Simulation summary

α-quartz SiO2(0001) with 9.7 geminal silanols per nm², band of the O-H stretch of hydrogen-bonded OH bonded to Si (the higher in wavenumber of 2 such; one mode per cell) at the reacting site before the step O-H* + SiMe3(NMe2) → O-SiMe3* + HNMe2, 1.4 nm² cell; r²SCAN+rVV10 (remark: such values missed their lab check in r2SCAN+rVV10); ω_harm 3568 cm^-1; ν̃_harm with H replaced by ²H 2600 cm^-1